DFT results

We ran SevenNet-l3i5 (machine-learned potential) on Sr2AlTaO6 (P4/mmm) (+0.5% biaxial strain in the (001) plane) and found that its average volume per atom is 12.5 Å³ per atom. When SrZrO3 (P4/mbm) is calculated with DFT (LDA) (remark: doubtful: it includes the strain energy of another functional's geometry), the enthalpy of formation is -3.65 eV/atom. In experiments on SrZrO3 (Pnma), the formation enthalpy is -422.6 kcal/mol, or -3.665 eV/atom (298 K). When ordered Hf0.75Zr0.25O2 (P-43m) is calculated with revPBE, the average volume per atom is 11.4 Å³ per atom. We ran DFT (r2SCAN) on ordered W0.5Mo0.5O3 (P4/mmm) and found that its calculated energy gap is 0.19 eV.